First-principles data

Task: estimate the RPBE//rev-vdW-DF2 result for Ti(NH₃)F₂* → TiF₂* + NH₃* on N/Ti-terminated TiN(100) (remark: this method puts whole depositions too far uphill).
Answer: energy change of the surface reaction, each species adsorbed on its own 0.31 eV

Q: What does r2SCAN+rVV10 give for Ti(NMe2)4 adsorbed on β-Si3N4(0001) with 6.0 OH and 6.0 NH per nm² (coverage 0.67 per nm², reacted: TiC8H25N4 (with H from the surface, on O)) (remark: not checked against measurements; the surface is metastable, as it has a lower form; other products may be lower)?
A: The reactive adsorption energy from the gas (negative if exothermic) is -1.60 eV.

Q: What does HSE06-D3(BJ)//r2SCAN+rVV10 give for the ligand transfer O* + PCl3 → O-PCl2* + Cl*, which hands Cl to a top Si atom (originally bonded to 4 O) on amorphous SiO₂ with 1.4 free OH per nm² (1.45 nm² cell) (remark: not checked against measurements; one patch of a glass that a learned potential made; the site is in a strained three-membered ring; the surface is metastable, as it has a lower form)?
A: The reactant adsorption energy before reaction (negative means binding) is -0.57 eV, the reaction energy relative to the separated reactants is -1.68 eV and the reaction energy from the separated reactants to the product, at the best site found is -1.82 eV.

Task: estimate the transition-state theory on HSE06-D3(BJ)//r2SCAN+rVV10 with a ωB97M-V cluster correction result for the reaction H(g) + Cl* → HCl(g) (abstraction by a radical) at a surface Ge atom on Cl-covered Ge(111) (1.25 nm² cell) (remark: r2SCAN+rVV10 missed its lab check on barriers).
Answer: log₁₀ of the rate of crossing the barrier from the gas, per free site, in s⁻¹, at p = 1 Torr and T = 300 °C 4.0, log₁₀ of the rate of crossing the barrier from the gas, per free site, in s⁻¹, at p = 1 Torr and T = 400 °C 4.4 and log₁₀ of the rate of crossing the barrier from the gas, per free site, in s⁻¹, at p = 1 Torr and T = 500 °C 4.6

Q: What does rev-vdW-DF2 give for TaH₃* → TaH₂* + H* on the Si-terminated TaSi₂(10-12) surface?
A: The Ta-H bond length in the transition state (breaking bond) is 2.52 angstrom, the transition-state imaginary-mode wavenumber with immobile slab atoms, sign dropped is 232 cm^-1, the Bader charge on the adsorbate in the transition state (net) is -0.32 e and the zero-point energy correction to the forward activation energy is -0.02 eV.

Task: estimate the CCSD(T)//ωB97X-D3(BJ) result for the gas-phase dissociative electron attachment e⁻ + Rh(CO)2(NO) → Rh(CO)2 + NO⁻ (remark: not checked against measurements; some of this molecule's thresholds have a large triples correction).
Answer: Eth (thermochemical, 0 K) 2.09 eV

Task: estimate the DFT (r2SCAN) result for bulk ZnO (P63mc) in which lutetium occupies 2.78% of the zinc positions (impurity density 1.2×10²¹ cm⁻³) (periodic array of neutral dopants, at the undoped r2SCAN lattice) (remark: not checked against measurements).
Answer: average linear lattice strain if the cell were allowed to relax 0.416 %, c-axis strain εc for an unconstrained cell 0.219 %, eigenstrain perpendicular to the c axis 0.515 %, linear lattice dilation per unit dopant density 3.54 Å³ and calculated lattice-strain component of ΔEg upon doping -0.015 eV

Task: estimate the PBE0-D3(BJ)//ωB97X-D3(BJ) result for gaseous RhF(CO)3 (name: tricarbonylfluororhodium) (remark: not checked against measurements).
Answer: vertical IP 9.25 eV, adiabatic IP 9.08 eV, EA_v 1.10 eV, adiabatic electron affinity (EA_a) 1.41 eV and negative-ion vertical detachment energy 2.14 eV

Q: What does RPBE//r2SCAN+rVV10 give for the reaction benzaldehyde → C7H5O* + H* (by C-H scission) on clean Mo(110) surface (1.12 nm² cell) (remark: r2SCAN+rVV10 missed its lab check on barriers)?
A: The activation barrier from the adsorbed state is 0.73 eV and the ΔETS (vs. separated reactants) is -1.40 eV.

Task: estimate the PBEsol ΔSCF on r2SCAN geometries result for a Ti atom (bonded to 5 N at 1.98 to 2.12 Å; in the electrode's outer plane against the amorphous SiO2) in a stack of a-HfO₂/a-SiO₂ between TiN(001) electrodes with 1.7 extra O atoms per nm² (remark: atoms' shifts narrowly missed their lab check; one small model of the interface).
Answer: Ti 2p3/2 core-level binding energy referenced to EF and calibrated against one experimental peak 455.69 eV, shift in Ti 2p binding energy from its average over the electrode's interior titanium atoms 0.12 eV, Ti 2p core-level shift in the initial-state approximation, referenced to the mean line inside the electrode 0.12 eV and core-hole screening contribution to the Ti 2p binding energy shift from the average line position inside the electrode 0.00 eV

Task: estimate the r2SCAN-D4//ωB97X-D3(BJ) result for ion-pair production in the gas phase (e + Mo(C₂H₄)(CO)₅ → CO⁺ + Mo(C₂H₄)(CO)₄⁻ + e) (remark: not checked against measurements).
Answer: Eth (thermochemical, 0 K) 13.63 eV

Q: What does r2SCAN+rVV10 give for an unsupported (001) nanosheet comprising 6 cationic layers of orthorhombic Pca21-ZrO₂ (polar axis c, with 1 H2O taken up on each face per 27 Å² cell, faces named by its polarization as cut) (remark: not checked against measurements; the film left that phase as it relaxed, and what it became depends on the search)?
A: The average bond length d_avg in cation layer 1 counted from the face on the positive side of the polarization is 2.124 angstrom, the average bond length d_avg in cation layer 2 counted from the face on the positive side of the polarization is 2.142 angstrom, the average bond length d_avg in cation layer 3 counted from the face on the positive side of the polarization is 2.143 angstrom, the average bond length d_avg in cation layer 4 counted from the face on the positive side of the polarization is 2.144 angstrom, the average bond length d_avg in cation layer 5 counted from the face on the positive side of the polarization is 2.148 angstrom and the average bond length d_avg in cation layer 6 counted from the face on the positive side of the polarization is 2.119 angstrom.

Task: estimate the HSE06 on r2SCAN geometries result for a Zn atom (bonded to 5 O; to 4 O without the defect; 3.44 Å from the defect) at interstitial H (charge +1; as a hydroxyl; nearest metals Ga at 2.4 Å, Zn at 2.6 Å, Ga at 2.6 Å, Ga at 3.1 Å and Zn at 3.1 Å) in InGaZnO₄ with an amorphous structure (remark: such values missed their lab check; a learned potential made the glass).
Answer: ⁶⁷Zn C_Q 34.2 MHz

Q: What does r2SCAN+rVV10 give for bis(ethylcyclopentadienyl)ruthenium adsorbed on amorphous Al₂O₃ with no terminating surface groups (1.11 nm² cell) (remark: includes a rearrangement of the surface; one patch of a glass that a learned potential made)?
A: The closest C···Al contact, C of the molecule to Al of the surface is 2.55 angstrom and the net QTAIM (Bader) charge of the adsorbed species is 0.08 e.

Task: estimate the DFT (r2SCAN) result for chlorine interstitial migration in Ta₂N (ditantalum nitride) [#162] (at rest Cl takes a site of N and pushes that atom out, at the highest saddle for diffusion in three dimensions, Cl next to 4 Ta and 3 N).
Answer: Bader charge on Cl -0.86 e and Cl Bader volume 13.9 Å³

Task: estimate the DFT (r2SCAN) result for the (22-43) twin–matrix interface in MoP (structure type WC) (remark: not checked against measurements).
Answer: GBE 1.946 J/m^2 and excess volume per unit area 0.28 angstrom

Q: What does DFT (r2SCAN) give for Cl substituting for Co at the coincidence interface of Si-terminated CoSi2(111) with N-terminated WC-type TaN(0001) (one solute atom per 0.86 nm², matched at 7:12 surface cells, rotated by 10.9°, TaN strained by -2.2% and -2.2%) (remark: this method missed its lab check; an idealized interface, with no sites tried inside the TaN; a lower structure may exist; the clean interface may be only metastable; the conductor would break within itself first; the fracture surfaces are metastable)?
A: The Rice-Wang change in work of separation per solute atom, solute on the CoSi₂ fracture surface (negative if embrittling) is -2.40 eV and the change in interfacial work of separation ΔW_sep per area, solute on the CoSi₂ side after fracture is -0.45 J/m^2.

Task: estimate the hybrid DFT (HSE06) result for tetragonal (P42/nmc) HfO2 with Y on 12.5% of the cation sites and compensating vacancies on 3.12% of the O sites, with the dopants filling adjacent cation planes in turn, normal to the polar phase's a axis (stress-free, Hf28Y4O62 cell) (remark: not checked against measurements; the tetragonal cell is distorted, and is tetragonal only on average).
Answer: shortest lattice parameter of the pseudocubic cell 5.094 angstrom, intermediate pseudocubic lattice parameter 5.124 angstrom and longest pseudocubic axis 5.164 angstrom

Q: What does rev-vdW-DF2 give for SiH3OC(CH3)(CHC(CH3)(O)) adsorbed on Si-terminated MnP-type RhSi(011) (axes b < a < c) (remark: a lower, chelated state may have been missed)?
A: The ΔE_ZPE,ads is -0.03 eV, the adsorbate net charge from Bader charge analysis is -1.34 e, the work function change upon adsorption at one adsorbate per 1.58 nm² is -0.11 eV and the highest harmonic vibrational frequency of the adsorbate is 3077 cm^-1.

Task: estimate the r2SCAN-D4//ωB97X-D3(BJ) result for an intermediate of the gas-phase silylation Rh(EtCp)(chd) + SiH4 → Rh(SiH3)(chd) + EtCpH (singlet, whose only reacting bonds are the old Rh-C and the new Rh-Si; EtCpH: 1-ethylcyclopentadiene, chd: 1,3-cyclohexadiene) (remark: not checked against measurements).
Answer: enthalpy relative to the separated reactants at 298 K -28.0 kJ mol⁻¹

Task: estimate the binary-encounter-Bethe (BEB) theory on Hartree-Fock orbitals with an ωB97M-V threshold result for gaseous CO (name: carbon monoxide) (remark: not checked against measurements).
Answer: peak position of the electron-impact ionization cross section 98 eV

Q: What does B2GP-PLYP-D3(BJ)//ωB97X-D3(BJ) give for the gas-phase dissociative ionization e⁻ + WO(OMe) → WO + OCH3⁺ (rearranged) + 2 e⁻ (remark: not checked against measurements; a ground state's spin is unsure)?
A: The Eth (thermochemical, 0 K) is 11.61 eV.

Task: estimate the harmonic transition-state theory on r2SCAN+rVV10//rev-vdW-DF2 result for the reaction Rh(acac)(cod)* → Rh(cyclo[CH2CH2CHCHCH2CHCHCH])(acac)* + H* on Rh(111) precovered with 10.2 Si per nm² (1.57 nm² cell, acac: acetylacetonate, cod: 1,5-cyclooctadiene) (remark: the same calculation in rev-vdW-DF2 missed its lab check on clean surfaces' barriers; the barrier may be far too high, as the path may not begin at the reactant's lowest pose; the surface itself rearranges; only an estimate, as no saddle converged; the slab's lower magnetic state isn't used; may be too fast, as any rise to the separated fragments isn't counted).
Answer: base-10 logarithm of the reactive sticking coefficient at 300 °C 0.0

Q: What does r2SCAN+rVV10 give for antipolar orthorhombic (Pbca) Hf₀.₅Zr₀.₅O₂ doped with 6.25 cat.% Ti (clamped to the polar phase's (111) plane at +3% biaxial strain, in its own lowest orientation, one quasi-random Hf15Zr15Ti2O64 cell)?
A: The effective CN of O is 3.4 and the average bond length lav of O is 2.149 angstrom.